With HSE06 hybrid DFT, we obtain for a two-dimensional crystal of Hf2S3Se (Cm) (2 layers) a calculated bandgap of 1.52 eV. Calculations on a (001)-oriented surface of monoclinic lanthanum orthotantalate (7.6 Å film) with DFT (PBE) yield an electron affinity of 1.56 eV. Calculations on SnGe2N4 (P21/m) with PET-OMat-S+D3(BJ) (machine-learned potential) yield an average volume per atom of 13.9 Å^3/atom. With SevenNet-l3i5 (machine-learned potential), we obtain for C2N2TaVZr2 (Pm) an average volume per atom of 11.7 Å^3/atom.